Calculated properties

According to HSE06, Al3BP3Sb (space group #38) has a longitudinal sound velocity vl (polycrystalline) of 7.227 km/s, a polycrystalline shear wave velocity of 4.215 km/s and an elastic Debye temperature θD of 513.1 K. According to MACE-MPA-0 (machine-learned potential), cubic CaNbO3 has a longitudinal sound velocity vl (polycrystalline) of 7.824 km/s, a polycrystalline shear wave velocity of 3.801 km/s and an elastic Debye temperature θD of 538.4 K. According to HSE06, Ga3BP3Sb (space group #38) has a longitudinal sound velocity vl (polycrystalline) of 6.136 km/s, a polycrystalline shear wave velocity of 3.685 km/s and an elastic Debye temperature θD of 448.7 K. According to PET-OMAD-S (machine-learned potential), A15 Cr3Pt has a longitudinal sound velocity vl (polycrystalline) of 5.514 km/s, a polycrystalline shear wave velocity of 2.514 km/s and an elastic Debye temperature θD of 365.6 K. According to PET-OMat-S (machine-learned potential), V3W5 (space group #229) has a longitudinal sound velocity vl (polycrystalline) of 4.966 km/s, a polycrystalline shear wave velocity of 2.360 km/s and an elastic Debye temperature θD of 319.9 K. At the SevenNet-0 (machine-learned potential) level, Hf3MoN (space group #221) shows a longitudinal sound velocity vl (polycrystalline) of 4.395 km/s, a polycrystalline shear wave velocity of 1.857 km/s and an elastic Debye temperature θD of 241.5 K. According to PBEsol, Sr2MgSe3 (space group #71) has a longitudinal sound velocity vl (polycrystalline) of 4.406 km/s, a polycrystalline shear wave velocity of 2.529 km/s and an elastic Debye temperature θD of 279.6 K. According to HSE06, Ti2Ni3Pd3 (space group #21) has a longitudinal sound velocity vl (polycrystalline) of 5.715 km/s, a polycrystalline shear wave velocity of 2.942 km/s and an elastic Debye temperature θD of 415.0 K. According to PBEsol, Ni5Ag (space group Cmmm) has a longitudinal sound velocity vl (polycrystalline) of 5.633 km/s, a polycrystalline shear wave velocity of 2.878 km/s and an elastic Debye temperature θD of 426.2 K. According to PBEsol, ordered Si0.5Ge1.5N2O (space group #1) has a longitudinal sound velocity vl (polycrystalline) of 6.862 km/s, a polycrystalline shear wave velocity of 3.986 km/s and an elastic Debye temperature θD of 562.9 K. At the PBEsol level, CaAsPN4 (space group #9) shows a longitudinal sound velocity vl (polycrystalline) of 6.179 km/s, a polycrystalline shear wave velocity of 3.529 km/s and an elastic Debye temperature θD of 502.3 K. At the PBEsol level, ordered Cs0.5Rb0.5PbI3 (space group #31) shows a longitudinal sound velocity vl (polycrystalline) of 2.015 km/s, a polycrystalline shear wave velocity of 1.086 km/s and an elastic Debye temperature θD of 103.2 K.